Calculated properties

HgAlGaTe2Se2 [P1] by vdW-DF3-opt1 (remark: doubtful: it includes the strain energy of another functional's geometry) → ΔE_mix vs. P1 HgGa2Te2Se2 and P1 HgAl2Te2Se2 3.199 meV/atom